Computed values

Within DFT (r2SCAN), trigonal Mg2NF [P-3m1] is found to have a mass density of 2.82 g/cc and a cohesive energy of 4.10 eV/atom. Measurements on Mg2NF (tetragonal, I41/amd) find a density of 3.07 g/cm³ (X-ray density, powder X-ray diffraction).
monoclinic Ce3EuErN5 [P21/m] was studied in DFT (r2SCAN), where its mass density equals 8.47 g/cc, its signed distance to the hull of all other phases (positive above) equals 24 meV atom⁻¹ and its total density of states (TDOS) at EF equals 0.88 per eV per atom.
Within DFT (r2SCAN), tetragonal YCoGe [P4/nmm] is found to have a mass density of 6.56 g/cc, a signed distance to the hull of all other phases (positive above) of 7 meV atom⁻¹, a cohesive energy of 4.89 eV/atom and a total density of states (TDOS) at EF of 0.32 per eV per atom.
Within r2SCAN+rVV10, Mg2HgO3 [C2/m] is found to have a mass density of 7.07 g/cc, a signed distance to the hull of all other phases (positive above) of 22 meV atom⁻¹ and a cohesive energy of 4.30 eV/atom.